crystal; space group; case; method; remark; result
a-Si3N4 with 4.3 NH2/nm² and 4.3 NH/nm²; -; "reaction N-H* + HfCl4 → N-HfCl3* + HCl at a full inhibitor layer of 1,2,4-triazole (bound by triazole + NH2* → C2H2N3* + NH3; 3.4 per nm²), slab cell with a surface area of 1.16 nm²"; HSE06-D3(BJ)//r2SCAN+rVV10; "not checked against measurements; its edge-sharing tetrahedra may be unusually reactive; one patch of a glass that a learned potential made; the slab has a lower form"; "apparent barrier (transition state vs. separated reactants) 0.33 eV; barrier height measured from the adsorbed state 1.94 eV; TS energy on the inhibited surface relative to that on the uninhibited surface, each at its best site 1.83 eV; energy change of reaction from isolated reactants to adsorbed products -0.24 eV; E(separated products) − E(separated reactants) 0.12 eV"
MeOH adsorbed on hydroxylated monoclinic HfO2(-111), with 2.3 terminal OH and 2.3 bridging OH per nm²; -; coverage 0.76 per nm², intact; RPA+rSE@PBEsol//r2SCAN+rVV10; not checked against measurements; adsorbate binding energy Eb (more negative = stronger binding) -1.45 eV
gaseous IrMe(CO)2⁻; -; doublet, anion of: dicarbonyl(methyl)iridium; ωB97X-D3(BJ); -; zero-point energy 1.376 eV
F-43m SiGe containing 7.3×10²⁰ cm⁻³ of Bi_Ge defects (3.12% of Ge sites); -; chemically ordered alloy, periodic neutral impurities, r2SCAN lattice of the undoped host, spin-orbit coupling neglected; LAK on r2SCAN geometries; not checked against measurements; electron–dopant scattering potential (rms matrix element × cell volume) for states 0.57 Å⁻¹ apart and 0.04 eV from the band edge 34 eV Å³
a single Ir adatom on Si(111), with one F on each top Si atom; -; -; transition-state theory on r2SCAN+rVV10; "this method missed its lab check on barriers; it lies within the top layers, so is no ordinary adatom; may depend on the cell and k-mesh; an idealized termination"; "single-path hopping rate in the most favourable direction at 25 °C 6.4e-23 s⁻¹; single-path hopping rate in the most favourable direction at 100 °C 5.4e-16 s⁻¹; single-path hopping rate in the most favourable direction at 250 °C 4.2e-08 s⁻¹; single-path hopping rate in the most favourable direction at 400 °C 0.00099 s⁻¹"
alpha′-Ag3In; Pm-3m; -; RPBE; not checked against measurements; squared intraband plasma frequency in energy units, ħ²ω_p² 65.5 eV²
the gas-phase dissociative ionization e⁻ + WCl3(OH) → WCl3⁺ + OH + 2 e⁻; -; -; r2SCAN-D4//ωB97X-D3(BJ); "not checked against measurements; a ground state's spin is unsure"; reaction threshold energy from thermochemistry at 0 K 12.30 eV
first intermediate in the aqueous cleavage of the Si-O bond of Si(OH)F2-OSiH3 (a cluster model of SiO2) by HF with H3O⁺; -; "3 further explicit waters, etchant at 1 mol/L, its parts already together, associative path; at this point: adduct"; ωB97M-V/SMD//B3LYP-D4; -; "Wiberg bond index (WBI) for the Si-O bond to the departing group 0.64; central Si atomic charge (IAO) 2.02 e; IAO partial charge of the leaving oxygen atom -0.99 e"